crystal & case & functional & remark & infrared intensity (per cell, field normal to the surface) [km/mol] \\
\hline
a-SiO2 (4.1 OH/nm²) & band of the symmetric Si-Cl stretch of Cl bonded to Si (mixed with the skeletal bend at Si bonded to C, two Cl and O; one mode per cell) at the reacting site before the step O-H* + O-Si(nPr)Cl2* → (O)2Si(nPr)Cl* + HCl (earlier: Si(nPr)Cl3 binds at O-H and loses Cl as HCl), supercell cross-section 1.5 nm² & r²SCAN+rVV10 & not checked against measurements; one small patch, and a learned potential made the glass; less sure, as it couples to atoms that were held & 36 \\
β-Si3N4(0001) (NH2: 6.0 nm⁻², NH: 6.0 nm⁻²) & band of the rock of CH3 bonded to C (the higher in wavenumber of 2 such; 2 modes per cell) at the reacting site after the step Ru(dmbd)(CO)3 → Ru(dmbd)(CO)2* + CO (dmbd = 2,3-dimethylbutadiene), supercell cross-section 1.5 nm² & rev-vdW-DF2 & not checked against measurements; the product may have lower forms & 3.8 \\